Relaxed structures from a DFT study of Ni on Cu's site at the 1/2⟨110⟩ 60° dislocation in Cu (Fm-3m)

They can include metastable forms and reference structures, such as a clean host or a free molecule. Learned potentials proposed many of the starting structures, and made any amorphous part.

The defect in the dipole's cell (Cu629Ni), relaxed in PBEsol with the first 420 atoms held:
630
Lattice="38.3183 0 -0.6299 1.134 24.7042 0.6525 0 0 7.559" pbc="T T T"
Cu 18.339 0.992 -0.262
Cu 37.302 9.267 -0.253
Cu 22.832 0.849 -0.23
Cu 27.319 0.823 -0.156
Cu 19.851 2.97 -0.183
Cu 34.447 11.239 -0.177
Cu 31.819 0.883 -0.057
Cu 24.316 2.868 -0.147
Cu 28.772 2.868 -0.083
Cu 25.798 4.902 -0.086
Cu 21.376 4.965 -0.121
Cu 16.905 5.121 -0.135
Cu 31.613 7.018 -0.056
Cu 35.933 7.139 -0.117
Cu 33.022 9.123 -0.106
Cu 36.321 1.027 0.007
Cu 33.232 2.956 -0.027
Cu 37.722 3.107 0.033
Cu 30.205 4.933 -0.049
Cu 34.618 5.036 -0.019
Cu 1.882 7.311 0.271
Cu 31.522 23.528 0.525
Cu 34.638 21.572 0.59
Cu 36.044 23.65 0.636
Cu 2.519 1.179 0.718
Cu 0.779 5.183 0.729
Cu 37.773 19.651 0.664
Cu 39.147 21.733 0.676
Cu 3.948 3.23 0.837
Cu 36.519 17.538 0.844
Cu 7.054 1.239 0.867
Cu 38.01 13.446 0.908
Cu 20.588 0.906 1.011
Cu 16.083 1.089 0.986
Cu 11.574 1.232 0.953
Cu 8.514 3.272 1.002
Cu 5.376 5.264 1.049
Cu 36.582 11.314 0.997
Cu 35.155 15.408 1.004
Cu 25.073 0.823 1.06
Cu 22.087 2.905 1.091
Cu 26.544 2.857 1.143
Cu 17.604 3.058 1.067
Cu 13.071 3.241 1.051
Cu 19.151 5.034 1.129
Cu 14.624 5.216 1.125
Cu 9.965 5.306 1.124
Cu 38.073 7.225 1.056
Cu 35.164 9.186 1.094
Cu 29.57 0.842 1.157
Cu 34.068 0.947 1.237
Cu 31.001 2.902 1.207
Cu 23.59 4.921 1.154
Cu 28.002 4.907 1.194
Cu 32.408 4.977 1.225
Cu 33.777 7.071 1.185
Cu 16.478 7.215 1.163
Cu 8.213 7.37 1.197
Cu 12.332 7.409 1.169
Cu 13.807 9.441 1.219
Cu 9.595 9.493 1.25
Cu 35.471 3.026 1.258
Cu 36.843 5.107 1.274
Cu 5.38 9.435 1.33
Cu 6.79 11.538 1.327
Cu 11.032 11.574 1.276
Cu 8.23 13.638 1.325
Cu 12.496 13.624 1.302
Cu 9.696 15.72 1.333
Cu 13.987 15.659 1.337
Cu 6.839 17.767 1.347
Cu 3.883 19.775 1.335
Cu 2.234 23.81 1.326
Cu 4.005 7.338 1.35
Cu 2.533 11.462 1.442
Cu 3.964 13.57 1.393
Cu 1.111 15.571 1.445
Cu 5.401 15.675 1.358
Cu 2.503 17.683 1.365
Cu 11.186 17.778 1.36
Cu 8.288 19.837 1.367
Cu 12.703 19.811 1.406
Cu 5.296 21.849 1.355
Cu 9.753 21.882 1.421
Cu 6.732 23.905 1.412
Cu 1.119 9.351 1.524
Cu 14.21 21.822 1.469
Cu 15.713 23.815 1.548
Cu 11.227 23.913 1.505
Cu 0.26 1.11 1.93
Cu 35.528 19.575 1.856
Cu 36.899 21.653 1.904
Cu 33.785 23.576 1.852
Cu 38.3 23.733 1.927
Cu 1.669 3.186 1.986
Cu 38.663 17.619 2.031
Cu 4.785 1.219 2.052
Cu 9.318 1.248 2.18
Cu 13.827 1.177 2.232
Cu 6.231 3.251 2.2
Cu 3.078 5.236 2.17
Cu 38.716 11.397 2.162
Cu 37.29 15.494 2.156
Cu 22.832 0.849 2.29
Cu 18.339 0.992 2.257
Cu 19.851 2.97 2.336
Cu 15.343 3.156 2.32
Cu 10.794 3.279 2.294
Cu 37.302 9.267 2.267
Cu 34.447 11.239 2.343
Cu 35.876 13.363 2.262
Cu 27.319 0.823 2.363
Cu 24.316 2.868 2.373
Cu 28.772 2.868 2.437
Cu 25.798 4.902 2.434
Cu 21.376 4.965 2.399
Cu 16.905 5.121 2.384
Cu 7.662 5.286 2.365
Cu 12.299 5.29 2.387
Cu 35.933 7.139 2.403
Cu 14.389 7.326 2.424
Cu 10.282 7.41 2.438
Cu 33.022 9.123 2.414
Cu 31.819 0.883 2.463
Cu 36.321 1.027 2.526
Cu 33.232 2.956 2.492
Cu 30.205 4.933 2.47
Cu 34.618 5.036 2.501
Cu 31.613 7.018 2.463
Cu 6.117 7.343 2.503
Cu 15.915 9.339 2.473
Cu 7.49 9.461 2.54
Cu 11.7 9.499 2.49
Cu 13.156 11.537 2.525
Cu 37.722 3.107 2.552
Cu 4.665 11.505 2.634
Cu 8.911 11.566 2.556
Cu 6.098 13.609 2.611
Cu 10.362 13.648 2.569
Cu 14.627 13.561 2.56
Cu 7.548 15.706 2.6
Cu 11.843 15.705 2.593
Cu 4.669 17.732 2.61
Cu 13.359 17.744 2.632
Cu 9.011 17.784 2.611
Cu 1.675 19.72 2.579
Cu 6.086 19.815 2.609
Cu 10.493 19.836 2.647
Cu 3.066 21.799 2.589
Cu 7.524 21.876 2.647
Cu 4.482 23.87 2.623
Cu 3.256 9.406 2.669
Cu 1.828 13.517 2.715
Cu 3.254 15.63 2.651
Cu 14.919 19.76 2.68
Cu 16.449 21.751 2.742
Cu 11.98 21.866 2.709
Cu 8.982 23.918 2.724
Cu 1.882 7.311 2.79
Cu 17.964 23.725 2.821
Cu 13.468 23.881 2.791
Cu 31.522 23.528 3.045
Cu 34.638 21.572 3.11
Cu 2.519 1.179 3.238
Cu 0.779 5.183 3.249
Cu 37.773 19.651 3.183
Cu 39.147 21.733 3.195
Cu 36.044 23.65 3.156
Cu 7.054 1.239 3.387
Cu 3.948 3.23 3.357
Cu 38.01 13.446 3.427
Cu 36.519 17.538 3.364
Cu 20.588 0.906 3.531
Cu 16.083 1.089 3.505
Cu 11.574 1.232 3.472
Cu 8.514 3.272 3.521
Cu 36.582 11.314 3.517
Cu 35.155 15.408 3.524
Cu 25.073 0.823 3.579
Cu 22.087 2.905 3.61
Cu 17.604 3.058 3.587
Cu 13.071 3.241 3.571
Cu 19.151 5.034 3.649
Cu 14.624 5.216 3.644
Cu 5.376 5.264 3.569
Cu 9.965 5.306 3.644
Cu 38.073 7.225 3.576
Cu 35.164 9.186 3.614
Cu 29.57 0.842 3.676
Cu 26.544 2.857 3.662
Cu 31.001 2.902 3.727
Cu 23.59 4.921 3.674
Cu 28.002 4.907 3.713
Cu 32.408 4.977 3.744
Cu 33.777 7.071 3.705
Cu 16.478 7.215 3.683
Cu 8.213 7.37 3.717
Cu 12.332 7.409 3.689
Cu 13.807 9.441 3.739
Cu 34.068 0.947 3.757
Cu 35.471 3.026 3.777
Cu 36.843 5.107 3.793
Cu 5.38 9.435 3.849
Cu 9.595 9.493 3.769
Cu 6.79 11.538 3.847
Cu 11.032 11.574 3.796
Cu 8.23 13.638 3.844
Cu 12.496 13.624 3.822
Cu 2.234 23.81 3.846
Cu 4.005 7.338 3.87
Cu 3.964 13.57 3.913
Cu 5.401 15.675 3.878
Cu 9.696 15.72 3.853
Cu 13.987 15.659 3.857
Cu 2.503 17.683 3.885
Cu 6.839 17.767 3.866
Cu 11.186 17.778 3.88
Cu 3.883 19.775 3.854
Cu 8.288 19.837 3.887
Cu 12.703 19.811 3.925
Cu 5.296 21.849 3.875
Cu 9.753 21.882 3.941
Cu 6.732 23.905 3.932
Cu 1.119 9.351 4.043
Cu 2.533 11.462 3.961
Cu 1.111 15.571 3.965
Cu 14.21 21.822 3.989
Cu 11.227 23.913 4.024
Cu 15.713 23.815 4.068
Cu 0.26 1.11 4.449
Cu 35.528 19.575 4.376
Cu 36.899 21.653 4.424
Cu 33.785 23.576 4.372
Cu 38.3 23.733 4.447
Cu 1.669 3.186 4.505
Cu 38.663 17.619 4.55
Cu 4.785 1.219 4.571
Cu 9.318 1.248 4.7
Cu 6.231 3.251 4.719
Cu 3.078 5.236 4.69
Cu 38.716 11.397 4.681
Cu 37.29 15.494 4.676
Cu 22.832 0.849 4.81
Cu 18.339 0.992 4.777
Cu 13.827 1.177 4.751
Cu 15.343 3.156 4.84
Cu 10.794 3.279 4.814
Cu 37.302 9.267 4.786
Cu 35.876 13.363 4.781
Cu 27.319 0.823 4.883
Cu 24.316 2.868 4.892
Cu 19.851 2.97 4.856
Cu 21.376 4.965 4.919
Cu 16.905 5.121 4.904
Cu 7.662 5.286 4.885
Cu 12.299 5.29 4.907
Cu 35.933 7.139 4.922
Cu 14.389 7.326 4.943
Cu 33.022 9.123 4.934
Cu 34.447 11.239 4.862
Cu 31.819 0.883 4.982
Cu 36.321 1.027 5.046
Cu 28.772 2.868 4.956
Cu 33.232 2.956 5.012
Cu 25.798 4.902 4.953
Cu 30.205 4.933 4.99
Cu 34.618 5.036 5.02
Cu 31.613 7.018 4.983
Cu 6.117 7.343 5.022
Cu 10.282 7.41 4.958
Cu 15.915 9.339 4.992
Cu 11.7 9.499 5.01
Cu 13.156 11.537 5.045
Cu 37.722 3.107 5.072
Cu 7.49 9.461 5.06
Cu 8.911 11.566 5.076
Cu 6.098 13.609 5.131
Cu 10.362 13.648 5.089
Cu 14.627 13.561 5.08
Cu 7.548 15.706 5.12
Cu 11.843 15.705 5.113
Cu 4.669 17.732 5.129
Cu 9.011 17.784 5.13
Cu 1.675 19.72 5.099
Cu 6.086 19.815 5.129
Cu 3.066 21.799 5.109
Cu 4.482 23.87 5.142
Cu 3.256 9.406 5.188
Cu 4.665 11.505 5.153
Cu 1.828 13.517 5.234
Cu 3.254 15.63 5.17
Cu 13.359 17.744 5.151
Cu 10.493 19.836 5.167
Cu 14.919 19.76 5.199
Cu 7.524 21.876 5.167
Cu 11.98 21.866 5.229
Cu 8.982 23.918 5.244
Cu 1.882 7.311 5.31
Cu 16.449 21.751 5.262
Cu 17.964 23.725 5.341
Cu 13.468 23.881 5.311
Cu 34.638 21.571 5.63
Cu 31.522 23.528 5.564
Cu 37.773 19.651 5.703
Cu 39.147 21.733 5.715
Cu 36.044 23.65 5.675
Cu 2.519 1.179 5.758
Cu 0.779 5.183 5.768
Cu 7.054 1.239 5.907
Cu 3.948 3.23 5.877
Cu 38.01 13.446 5.947
Cu 36.519 17.538 5.883
Cu 16.083 1.089 6.025
Cu 11.574 1.232 5.992
Cu 8.514 3.272 6.041
Cu 36.582 11.314 6.036
Cu 35.155 15.408 6.043
Cu 25.073 0.823 6.099
Cu 20.588 0.906 6.05
Cu 22.087 2.905 6.13
Cu 17.604 3.058 6.107
Cu 13.071 3.241 6.09
Cu 5.376 5.264 6.088
Cu 38.073 7.225 6.096
Cu 35.164 9.186 6.133
Cu 29.57 0.842 6.196
Cu 26.544 2.857 6.182
Cu 31.001 2.902 6.247
Cu 23.59 4.921 6.194
Cu 28.002 4.907 6.233
Cu 19.151 5.034 6.168
Cu 14.624 5.216 6.164
Cu 9.965 5.306 6.164
Cu 33.777 7.071 6.224
Cu 16.478 7.215 6.202
Cu 8.213 7.37 6.236
Cu 12.332 7.409 6.209
Cu 34.068 0.947 6.277
Cu 35.471 3.026 6.297
Cu 32.408 4.977 6.264
Cu 36.843 5.107 6.313
Cu 13.807 9.441 6.258
Cu 9.595 9.493 6.289
Cu 11.032 11.574 6.316
Cu 12.496 13.624 6.342
Cu 4.005 7.338 6.389
Cu 5.38 9.435 6.369
Cu 6.79 11.538 6.367
Cu 3.964 13.57 6.433
Cu 8.23 13.638 6.364
Cu 5.401 15.675 6.397
Cu 9.696 15.72 6.373
Cu 13.987 15.659 6.377
Cu 2.503 17.683 6.404
Cu 6.839 17.767 6.386
Cu 11.186 17.778 6.4
Cu 3.883 19.775 6.374
Cu 8.288 19.837 6.406
Cu 12.703 19.811 6.445
Cu 5.296 21.849 6.395
Cu 2.234 23.81 6.365
Cu 2.533 11.462 6.481
Cu 1.111 15.571 6.484
Cu 14.21 21.822 6.509
Cu 9.753 21.882 6.461
Cu 6.732 23.905 6.452
Cu 11.227 23.913 6.544
Cu 1.119 9.351 6.563
Cu 15.713 23.815 6.588
Cu 35.528 19.575 6.895
Cu 36.899 21.653 6.944
Cu 33.785 23.576 6.892
Cu 0.26 1.11 6.969
Cu 1.669 3.186 7.025
Cu 38.3 23.733 6.966
Cu 4.785 1.219 7.091
Cu 38.663 17.619 7.07
Cu 9.318 1.248 7.22
Cu 6.231 3.251 7.239
Cu 3.078 5.236 7.209
Cu 38.716 11.397 7.201
Cu 37.29 15.494 7.196
Cu 13.827 1.177 7.271
Cu 10.794 3.279 7.334
Cu 35.876 13.363 7.301
Cu 15.343 3.156 7.359
Cu 7.662 5.286 7.405
Cu 12.299 5.29 7.426
Cu 6.117 7.343 7.542
Cu 14.389 7.326 7.463
Cu 10.282 7.41 7.478
Cu 15.915 9.339 7.512
Cu 11.7 9.499 7.53
Cu 7.49 9.461 7.58
Cu 13.156 11.537 7.565
Cu 8.911 11.566 7.595
Cu 10.362 13.648 7.61
Cu 14.627 13.561 7.599
Cu 7.548 15.706 7.64
Cu 11.843 15.705 7.633
Cu 4.669 17.732 7.649
Cu 1.675 19.72 7.619
Cu 6.086 19.815 7.648
Cu 3.066 21.799 7.628
Cu 3.256 9.406 7.708
Cu 4.665 11.505 7.673
Cu 6.098 13.609 7.651
Cu 3.254 15.63 7.69
Cu 13.359 17.744 7.671
Cu 9.011 17.784 7.651
Cu 10.493 19.836 7.686
Cu 14.919 19.76 7.72
Cu 7.524 21.876 7.688
Cu 11.98 21.866 7.75
Cu 4.482 23.87 7.662
Cu 1.828 13.517 7.754
Cu 16.449 21.751 7.781
Cu 8.982 23.918 7.763
Cu 13.468 23.881 7.83
Cu 17.964 23.725 7.86
Cu 22.925 6.987 -0.073
Cu 27.272 6.959 -0.053
Cu 18.604 7.118 -0.093
Cu 30.176 11.139 -0.063
Cu 31.607 13.244 -0.091
Cu 24.434 9.031 -0.036
Cu 28.73 9.04 -0.047
Cu 20.153 9.138 -0.045
Cu 25.911 11.096 -0.015
Cu 21.648 11.165 -0.004
Cu 23.121 13.201 0.03
Cu 27.359 13.18 -0.004
Cu 28.773 15.286 0.008
Cu 30.15 17.399 0.035
Ni 24.568 15.236 0.063
Cu 25.973 17.325 0.113
Cu 21.874 17.39 0.131
Cu 24.02 19.431 0.168
Cu 28.648 19.458 0.2
Cu 25.512 21.455 0.267
Cu 22.476 23.545 0.328
Cu 33.239 19.514 0.437
Cu 30.077 21.493 0.378
Cu 26.985 23.491 0.387
Cu 33.741 13.293 1.095
Cu 20.757 7.04 1.176
Cu 25.098 6.96 1.199
Cu 29.444 6.98 1.21
Cu 26.581 9.024 1.222
Cu 22.289 9.069 1.22
Cu 30.877 9.075 1.192
Cu 18.028 9.231 1.212
Cu 28.043 11.109 1.227
Cu 32.311 11.182 1.15
Cu 29.48 13.21 1.221
Cu 30.888 15.311 1.212
Cu 32.264 17.403 1.168
Cu 23.778 11.111 1.253
Cu 19.52 11.248 1.256
Cu 15.279 11.455 1.26
Cu 25.237 13.174 1.273
Cu 20.995 13.264 1.296
Cu 16.753 13.471 1.301
Cu 22.47 15.278 1.329
Cu 26.663 15.253 1.297
Cu 18.246 15.486 1.344
Cu 23.93 17.307 1.378
Cu 28.049 17.378 1.351
Cu 19.794 17.5 1.393
Cu 15.525 17.684 1.383
Cu 26.352 19.434 1.432
Cu 21.688 19.502 1.43
Cu 17.147 19.687 1.429
Cu 30.935 19.481 1.532
Cu 23.237 21.48 1.507
Cu 18.699 21.659 1.491
Cu 27.794 21.472 1.567
Cu 24.729 23.499 1.61
Cu 20.22 23.628 1.573
Cu 32.362 21.516 1.75
Cu 29.252 23.505 1.706
Cu 34.39 17.447 2.241
Cu 22.925 6.986 2.447
Cu 18.604 7.118 2.427
Cu 31.606 13.244 2.429
Cu 33.017 15.345 2.382
Cu 27.272 6.96 2.467
Cu 24.434 9.031 2.484
Cu 28.729 9.041 2.473
Cu 20.152 9.137 2.475
Cu 25.91 11.096 2.504
Cu 30.176 11.139 2.457
Cu 21.646 11.162 2.515
Cu 17.399 11.351 2.517
Cu 27.357 13.182 2.514
Cu 28.772 15.287 2.526
Cu 23.116 13.19 2.55
Cu 18.874 13.365 2.559
Cu 24.569 15.235 2.575
Cu 20.36 15.376 2.601
Cu 16.123 15.583 2.602
Cu 25.977 17.336 2.634
Cu 21.877 17.389 2.649
Cu 30.15 17.399 2.554
Cu 17.675 17.601 2.65
Cu 24.019 19.432 2.685
Cu 28.648 19.459 2.72
Cu 19.399 19.597 2.692
Cu 25.512 21.455 2.786
Cu 20.964 21.56 2.757
Cu 22.476 23.545 2.847
Cu 30.077 21.493 2.898
Cu 26.985 23.491 2.906
Cu 33.239 19.514 2.957
Cu 33.74 13.293 3.615
Cu 20.757 7.04 3.695
Cu 25.098 6.96 3.718
Cu 29.444 6.981 3.729
Cu 26.581 9.024 3.742
Cu 22.289 9.068 3.739
Cu 30.877 9.074 3.712
Cu 18.028 9.23 3.732
Cu 28.042 11.11 3.747
Cu 32.311 11.181 3.67
Cu 29.478 13.211 3.741
Cu 30.888 15.311 3.732
Cu 32.264 17.403 3.687
Cu 23.778 11.109 3.773
Cu 19.519 11.247 3.776
Cu 15.279 11.456 3.78
Cu 25.238 13.166 3.798
Cu 20.993 13.263 3.816
Cu 16.754 13.471 3.82
Cu 26.668 15.255 3.822
Cu 22.466 15.279 3.854
Cu 18.246 15.486 3.864
Cu 23.928 17.317 3.904
Cu 28.05 17.378 3.871
Cu 19.796 17.499 3.913
Cu 15.526 17.683 3.902
Cu 21.689 19.5 3.95
Cu 17.147 19.687 3.948
Cu 26.349 19.434 3.953
Cu 23.237 21.481 4.027
Cu 18.699 21.66 4.01
Cu 30.935 19.481 4.052
Cu 27.793 21.471 4.086
Cu 24.729 23.499 4.129
Cu 20.22 23.628 4.093
Cu 29.251 23.505 4.226
Cu 32.361 21.516 4.27
Cu 34.389 17.447 4.761
Cu 18.604 7.118 4.947
Cu 31.606 13.244 4.949
Cu 33.017 15.345 4.902
Cu 22.925 6.986 4.967
Cu 27.272 6.959 4.987
Cu 24.434 9.031 5.003
Cu 28.729 9.041 4.993
Cu 20.152 9.137 4.994
Cu 25.91 11.097 5.026
Cu 30.176 11.14 4.976
Cu 21.646 11.162 5.036
Cu 17.399 11.351 5.037
Cu 27.357 13.182 5.037
Cu 28.772 15.287 5.048
Cu 23.116 13.191 5.07
Cu 18.874 13.365 5.079
Cu 24.568 15.236 5.111
Cu 20.359 15.376 5.122
Cu 16.123 15.583 5.122
Cu 30.15 17.399 5.075
Cu 25.977 17.337 5.152
Cu 21.877 17.389 5.172
Cu 17.675 17.601 5.169
Cu 24.018 19.432 5.209
Cu 28.648 19.459 5.239
Cu 19.399 19.597 5.211
Cu 25.512 21.454 5.307
Cu 20.963 21.561 5.276
Cu 30.077 21.493 5.418
Cu 22.477 23.545 5.368
Cu 26.985 23.491 5.426
Cu 33.239 19.514 5.476
Cu 33.741 13.293 6.134
Cu 20.757 7.04 6.215
Cu 25.098 6.96 6.238
Cu 29.444 6.98 6.249
Cu 30.876 9.075 6.231
Cu 32.311 11.182 6.189
Cu 32.264 17.403 6.207
Cu 26.582 9.024 6.262
Cu 22.289 9.069 6.259
Cu 18.028 9.231 6.251
Cu 23.778 11.11 6.293
Cu 28.043 11.109 6.267
Cu 19.52 11.248 6.296
Cu 15.279 11.455 6.299
Cu 25.237 13.175 6.323
Cu 29.48 13.21 6.26
Cu 20.995 13.264 6.336
Cu 16.754 13.471 6.339
Cu 26.663 15.254 6.348
Cu 30.888 15.311 6.251
Cu 22.47 15.28 6.38
Cu 18.246 15.486 6.384
Cu 23.93 17.308 6.428
Cu 28.049 17.378 6.392
Cu 19.794 17.5 6.432
Cu 15.525 17.684 6.422
Cu 26.352 19.433 6.475
Cu 21.688 19.502 6.469
Cu 17.148 19.686 6.468
Cu 23.237 21.48 6.547
Cu 18.7 21.659 6.53
Cu 30.935 19.481 6.571
Cu 27.794 21.472 6.606
Cu 24.729 23.499 6.649
Cu 20.22 23.629 6.612
Cu 29.252 23.505 6.746
Cu 32.362 21.516 6.789
Cu 34.389 17.447 7.281
Cu 33.017 15.345 7.422
Cu 17.399 11.351 7.556
Cu 18.874 13.365 7.598
Cu 20.358 15.377 7.641
Cu 16.123 15.583 7.642
Cu 17.674 17.601 7.689
Cu 19.399 19.597 7.731
Cu 20.963 21.561 7.796
